Formula	System	Theory	Remark	Result
fluorinated monoclinic ZrO2(-111), with 18.0 F per nm²	etch step HF(g) → F (on 1 Zr) + H (on 1 O), with the surface's Zr-F and Zr-F formed, and O-Zr and Zr-F parted (HF splitting its H-F bond, starting over Zr and O), 1.33 nm² cell	r2SCAN+rVV10	the saddle covers only a later part of the step; the surface is metastable, as it has a lower form; charges from the smooth valence density	QTAIM charge of the reacting O atom in the transition state -1.32 e; QTAIM charge of the reacting Zr atom in the transition state 2.78 e; QTAIM charge of the reacting F atom in the transition state -0.70 e; QTAIM charge of the reacting H atom in the transition state 0.69 e
amorphous SiO2 with 4.1 F per nm²	etch step (*O)2SiF2 + HCl(g) → (*O)SiClF2 + *OH (HCl breaking the Si-O back bond; once the site has reacted with 1 HF), at the Si that starts bonded to F at 1.56, F at 1.57, O at 1.60 and O at 1.60 Å, whose 1.60 Å bond breaks, 1.45 nm² cell	r2SCAN+rVV10	one patch of a glass that a learned potential made; one site of one small amorphous model; the surface is metastable, as it has a lower form; charges from the smooth valence density	QTAIM charge of the reacting O atom in the transition state -1.56 e; QTAIM charge of the reacting Si atom in the transition state 3.24 e; QTAIM charge of the reacting Cl atom in the transition state -0.66 e; QTAIM charge of the reacting H atom in the transition state 0.64 e
rutile GeO₂(110) fluorinated to 5.6 terminal F and 5.6 bridging F per nm²	etch step *GeF + HCl(g) → *GeF-Cl + H (on 1 O) (HCl splitting its H-Cl bond), 1.07 nm² surface cell	r2SCAN+rVV10	other bonds change too; sensitive to the slab's thickness; charges from the smooth valence density	QTAIM charge of the reacting O atom in the transition state -1.24 e; QTAIM charge of the reacting Ge atom in the transition state 2.42 e; QTAIM charge of the reacting Cl atom in the transition state -0.34 e; QTAIM charge of the reacting H atom in the transition state 0.48 e